Simulation summary

Compound  System  Functional  Mean Mo-F bond length between added atoms and substrate [Å]
F adatom on bcc Mo(110), one per surface cell  112 Å² surface cell  DFT-r2SCAN  2.25